First-principles data

According to DFT (PBEsol), monoclinic CdZr4 (space group No. 12) has an E_f of -0.04 eV atom⁻¹. At the PET-OMAD-S (machine-learned potential) level, tetragonal LiV7 (space group No. 139) shows a cell volume per atom of 12.8 Å³ per atom. At the HSE06@PBE level, KO (space group P63/mmc) shows a calculated energy gap of 4.26 eV. According to DFT (PBEsol), orthorhombic Al2Ga3ScN6 (space group No. 21) (remark: without LO-TO splitting) has a maximum zone-center phonon frequency (no LO-TO splitting) of 720 1/cm. At the DFT (r2SCAN) level, K2Zn3Cd5P2As4 (space group Fmm2) shows an E_f of -0.30 eV atom⁻¹. At the hybrid DFT (HSE06) level, orthorhombic Ni5Ir7 (space group No. 25) shows a calculated energy gap of 0.00 eV. At the HSE06+D3 level, tetragonal CHN (space group No. 107) (at 0.5 GPa) (remark: without LO-TO splitting) shows a maximum zone-center phonon frequency (no LO-TO splitting) of 3206 1/cm. Experiment gives unstrained SnMn3 (P63/mmc) a band gap of 0 eV (a metal, no gap). At the hybrid DFT (HSE06) level, cubic SnMn3 (space group No. 223) (on the lattice of V3Sn) shows a calculated energy gap of 0.00 eV.